Calculations on an H at an O vacancy site in amorphous In Ga oxide with In and Ga in the atomic ratio 2:1 (mean over 3 sites with 2 In + 2 Ga around the site) with HSE06 (remark: a learned potential made the glass; not checked against measurements; leaves out levels buried in the valence band; some of its traps are shallow in r2SCAN, and may ionise in a larger cell) yield an occupied Kohn-Sham defect level with respect to the conduction band edge, charge -1 of -0.81 eV. Calculations on V_O defect in amorphous In-Ga-Zn oxide, In/Ga/Zn = 1/1/4 (mean over sites) with HISS (remark: a learned potential made the glass; leaves out levels buried in the valence band, so may be too shallow; some of its traps are shallow in r2SCAN, and may ionise in a larger cell) yield an occupied Kohn-Sham defect level with respect to the conduction band edge, charge 0 of -1.94 eV. With HISS, we obtain for interstitial H in amorphous Ga-Zn oxide (Ga:Zn = 1:5) (mean over sites) (remark: a learned potential made the glass; not checked against measurements; leaves out levels buried in the valence band, so may be too shallow; some of its traps are shallow in r2SCAN, and may ionise in a larger cell) a filled Kohn-Sham defect level relative to the conduction band minimum (charge -1, as a hydroxyl beside two trapped electrons) of -1.53 eV. With HISS, we obtain for H interstitial in amorphous In-Zn-O (In:Zn = 1:2) (mean over sites) (remark: a learned potential made the glass; not checked against measurements; leaves out levels buried in the valence band, so may be too shallow; some of its traps are shallow in r2SCAN, and may ionise in a larger cell) a filled Kohn-Sham defect level relative to the conduction band minimum (charge -1, as a hydroxyl beside two trapped electrons) of -0.97 eV. With DD-PBE0, we obtain for hydrogen interstitial in melt-quenched amorphous InGaZnO4 (270 K/ps) (mean over sites) (remark: a learned potential made the glass; not checked against measurements; leaves out levels buried in the valence band, so may be too shallow; some of its traps are shallow in r2SCAN, and may ionise in a larger cell) a filled Kohn-Sham defect level relative to the conduction band minimum (charge -1, as a hydroxyl beside two trapped electrons) of -1.84 eV. Calculations on an H at an O vacancy site in amorphous In Zn oxide with In and Zn in the atomic ratio 1:5 (mean over 4 sites with 1 In + 3 Zn around the site) with HSE06 (remark: a learned potential made the glass; not checked against measurements; leaves out levels buried in the valence band; some of its traps are shallow in r2SCAN, and may ionise in a larger cell) yield an occupied Kohn-Sham defect level with respect to the conduction band edge, charge -1 of -0.55 eV.